r2SCAN+rVV10 run on α-quartz SiO₂(10-10) surface with 7.6 vicinal Si-OH groups per nm², etch step (*O)3SiF + H2O(g) → (*O)2SiF(OH) + *OH (H2O breaking the Si-O back bond), 1.31 nm² surface cell (remark: charges from the smooth valence density) finished: partial charge (Bader) on the reacting silicon at the transition state = 3.26 e, partial charge (Bader) on the reacting hydrogen at the transition state = 0.65 e